DFT results

crystal, system, method, remark, result
bare Pt(111), "ordered monolayer of the alkyne C6H10 (R-C≡CH → RCC* + ½ H2, R = butyl)", optB88-vdW on rev-vdW-DF2 geometries, "this kind of calculation missed its lab check; at one density or more, includes a rearrangement of the surface", "most stable coverage by energy per molecule (among 3.75, 4.28 and 5) 4.28 molecules/nm²"
unfunctionalized AlN(10-10), "ordered monolayer of the sulfonic acid C4H10O3S (R-SO3H → RSO3* + H*, R = butyl, H* on a surface anion)", rev-vdW-DF2, this kind of calculation missed its lab check, "most stable coverage by energy per molecule (among 2.59, 3.24 and 4.32) 3.24 molecules/nm²"